crystal; space group; system; functional; calculated VBM–CBM gap [eV]
CaMg2As2; P-3m1; -; GLLB-SC; 2.64
RbLi₅O₆; Imm2, no. 44; -; HSE; 4.34
V₄C₂SSe; P6̄m2, no. 187; -; HSE; 0.00
KRb₃Br₂Cl₂F₄; Amm2, no. 38; -; HSE; 4.02
ZrPtGe; P6̄2m, no. 189; keeping the ZrNiGe lattice; HISS+SOC; 0.00
Pt₃Ag₂Cu; P3̄m1, no. 164; -1% uniaxial deformation along [112̄0]; r²SCAN; 0.00
Sb₂Se₂Te; R3̄m, no. 166; -; HSE06+D3; 0.87
Ti₂RhPtPb₂; P6̄m2, no. 187; keeping the Ti₂RhPtAl₂ lattice; HSE; 0.00